Calculated properties

crystal  space group  theory  formation enthalpy [eV per atom]
LiZnSb (lithium zinc antimonide)  P4/nmm  SevenNet-0 (machine-learned potential)  -0.33